First-principles data

acetylacetone (enol) adsorbed on bare Ir(111), intact molecule, surface coverage 0.98 nm^-2
functional: r²SCAN+rVV10
deformation energy of the surface: 0.41 eV
deformation energy of the adsorbate: 2.38 eV
interaction energy of the deformed adsorbate and surface: -4.44 eV
nonlocal dispersion term of the adsorption energy: -0.81 eV